Simulation summary

compound	symmetry	case	theory	remark	result
ordered Ga0.25Al0.75P	P-43m	point defect O_i, chemically ordered alloy, elemental reservoirs (Δμ_i = 0 for all species)	rev-vdW-DF2 with HSE06 band edges	a lower state may be missing; not checked against measurements	formation energy with the Fermi level at midgap -1.72 eV; q minimizing the formation energy E_f(q) at E_F = E_g/2 above the VBM 0.00 e
hexafluoroacetylacetone (enol) adsorbed on GaN(0001), with OH on three in four of the top Ga atoms and H2O on the rest	-	non-dissociative adsorption, θ = 0.95 nm⁻²	r²SCAN+rVV10	the slab has an unscreened polarization field; the surface is metastable, as it has a lower form; at best metastable, as a reacted form is lower in r2SCAN+rVV10	adsorbate net charge from Bader analysis -0.09 e; change in vacuum level on adsorption 0.55 eV
anatase TiO2	-	point defect Cr_Ti, charge +1, spin 1/2, about Cs symmetry, nucleus: O with 1 Cr at 1.63 Å and 2 Ti at 2.24 to 2.35 Å, 1.63 Å from the atom with the most spin	DFT-HSE06	-	atomic p spin population ρ_p (PAW sphere) -0.164 electrons
Si3N4	P31c	α-Si3N4-type structure, in tension along [10-10], other stresses relaxed	DFT-r2SCAN	-	volumetric strain at a tensile strain of 15% 9.0 %; volumetric strain at a tensile strain of 17.5% 10.9 %; volumetric strain at a tensile strain of 18.8% 11.9 %